Computed values

Calculations on AuGe$_{8}$La$_{4}$Pt$_{3}$ [Cm] with GGA-PBEsol yield a ΔH$_{mix}$ relative to LaPtGe$_{2}$ (Cmcm) and LaAuGe$_{2}$ (Cmcm) of -2.978 meV per atom.